DFT-LDA gives MoRu4 (space group P-6m2) a density of states within about 0.4 eV of the Fermi energy of 0.909 states/eV per atom.

DFT (PBEsol) gives TiNbCN (space group R3m) a density of states within about 0.4 eV of the Fermi energy of 0.337 states/eV per atom.

DFT (PBE) gives La3Te2S (space group I4/mmm) a density of states within about 0.4 eV of the Fermi energy of 0.616 states/eV per atom and a highest phonon frequency at q = 0 for the cell used in the calculation of 293.9 cm⁻¹.

DFT-LDA predicts that Ta5NbC3 (space group Cm) has a density of states within about 0.4 eV of the Fermi energy of 0.327 states/eV per atom.